Calculated properties

formula	symmetry	method	result
VNbF6	#2	r²SCAN	net magnetic moment 0.5 μB/atom
Ga4Ir4LaK	#123	PBE	density 10.34 g/cm³; cohesive energy 4.93 eV/atom; states at Fermi level 0.28 per eV per atom